Calculated properties

Crystal  System  Theory  Remark  Result
hydroxylated monoclinic HfO2(-111) surface (2.3 terminal OH/nm², 2.3 bridging OH/nm²)  surface Hf atom (bonded to 6 O, and to O of the adsorbate; 1.9 Å below the adsorbate-free surface's top heavy atom) beside reacted SOCl2 (split into ClOS (on Hf and O) and Cl (on Hf)), coverage 0.76 per nm²  PBEsol ΔSCF on r2SCAN+rVV10 geometries  its lab check passed, but had no case like this; its calibration, in a metal, may not carry over; other products may be lower; less sure for a transition metal in a compound  Hf 4f7/2 binding energy (referenced to the vacuum level of the adsorbate-free surface, calibrated to one measured line) 21.12 eV
(101)-oriented α-cristobalite SiO2 with a single-silanol surface concentration of 4.9 × 10¹⁴ cm⁻²  Hf atom (in C8H13HfO; bonded to O and 6 C, and to O of the surface) of the adsorbed product of the step O-H* + Hf(MeCp)2Me(OMe) → O-Hf(MeCp)Me(OMe)* + MeCpH, coverage 0.61 per nm²  PBEsol ΔSCF on r2SCAN+rVV10 geometries  its lab check passed, but had no case like this; its calibration, in a metal, may not carry over; the product may have lower forms; less sure for a transition metal in a compound  Hf 4f7/2 binding energy (referenced to the vacuum level of the adsorbate-free surface, calibrated to one measured line) 21.26 eV
clean NiAl(110) slab  Hf atom (bonded to 3 N and 5 C) of intact adsorbed HfCp(NMe2)3, coverage 1.08 per nm²  RPBE ΔSCF on r2SCAN+rVV10 geometries  its lab check passed, but had no case like this; its calibration, in a metal, may not carry over; the hole is probably overscreened in this small cell; a charge-transfer final state, so the main line may lie higher; less sure for a transition metal in a compound  EB(Hf 4f7/2) (EF = 0, calibrated to one experimental line) 16.21 eV
bare Si(100), with buckled dimers (p(2×2))  Hf atom (in C9H24HfN3; bonded to 3 N, and to Si of the surface) of the adsorbed product of the step Hf(NEtMe)4 → Hf(NEtMe)3* + NEtMe*, coverage 0.85 per nm²  HSE06 ΔSCF on r2SCAN+rVV10 geometries  its lab check passed, but had no case like this; its calibration, in a metal, may not carry over; the product may have lower forms; less sure, as electrons probably drifted into a level that the hole pulls down; less sure for a transition metal in a compound  Hf 4f7/2 binding energy (referenced to the vacuum level of the adsorbate-free surface, calibrated to one measured line) 20.86 eV